Computed values

Crystal, Symmetry, System, Functional, Theoretical widest gap near the Fermi level [eV], Theoretical gap between filled and empty levels [eV]
Ba2La2NiTe2O12, R-3, "neutral La-on-Te antisite, 38-atom cell", r2SCAN+rVV10, 0.401, 0.000